Calculated properties

Within DD-PBE0 on HSE06 geometries, Cᵢ in germanium (at the measured lattice, charge +1, spin 1/2, about C2v symmetry, nucleus: Ge with 1 C at 1.86 Å and 2 Ge at 2.39 Å, 1.86 Å from the atom with the most spin) (remark: the isotropic part lacks core polarization) is found to have an isotropic ⁷³Ge hyperfine coupling a of 10.1 MHz and an axial ⁷³Ge hyperfine coupling b (A∥ = a + 2b) of 0.31 MHz.
A N_O-N_O pair in rutile germanium dioxide [No. 136] (charge +1, spin 1/2, about C1 symmetry, nucleus: Ge with 4 O at 1.78 to 1.91 Å and 2 N at 1.92 Å, 1.92 Å from the atom with the most spin) was studied in r2SCAN on HSE06 geometries (remark: this charge is never the stable one; the isotropic part lacks core polarization), where its isotropic ⁷³Ge hyperfine coupling a equals 15.6 MHz and its axial ⁷³Ge hyperfine coupling b (A∥ = a + 2b) equals -0.63 MHz.